First-principles data

Calculations on the reaction Ru(tmm)(CO)3 → Ru(tmm)(CO)2* + CO* (Ru(tmm)(CO)3 = tricarbonyl(trimethylenemethane)ruthenium) at a full inhibitor layer of isopropanol (bound by iPrOH → C3H7O* + ½ H2; 5.0 per nm²), less one molecule per cell, on TiN (100), bare (1.78 nm² periodic slab, gas held at 10 Pa) with transition-state theory on optB88-vdW//r2SCAN+rVV10 (remark: not checked against measurements; from a constrained structure, not a true saddle; its electronic state is in doubt; the product can fall back, so it assumes a further step that takes 1 s; the top may be a constrained point on the way into the layer; with estimated vibrations) yield a log10(net TOF / s⁻¹) at 150 °C, without competing reactions of -17.0, a log10(net TOF / s⁻¹) at 250 °C, without competing reactions of -16.3 and a log10(net TOF / s⁻¹) at 350 °C, without competing reactions of -15.9.

With transition-state theory on r2SCAN+rVV10, we obtain for the reaction Mo(PhEt)2 → Mo(PhEt)* + PhEt (Mo(PhEt)2 = bis(ethylbenzene)molybdenum) on a-HfO2 with a surface OH coverage of 6.7 per nm² (1.19 nm² periodic slab, gas held at 10 Pa) (remark: not checked against measurements; one patch of a glass that a learned potential made; with estimated vibrations) an E_a for desorption of the gaseous product (Arrhenius, 250 °C) of 0.66 eV, a log10 of the frequency factor for desorption of the gaseous product in s⁻¹ at 250 °C of 15.0 and a log10 of the desorption rate constant of the gaseous product in s⁻¹ at 250 °C of 8.7.